{"compound": "beta-PbF2 (111)", "system": "ligand transfer F* + HCl → Cl* + HF, which hands Cl to a top Pb atom (originally bonded to 7 F), in-plane supercell area: 1.35 nm2", "method": "r²SCAN+rVV10", "remark": "may include a rearrangement of the surface; other bonds change too", "product-state length of the new Cl-Pb bond [Å]": 3.04}